Simulation summary

Zn4Cd2S2TeSe3 (C2) / DFT-PBEsol / E_mix (ref. CdZn2STe2 and CdZn2SSe2, both C222): 7.958 meV atom⁻¹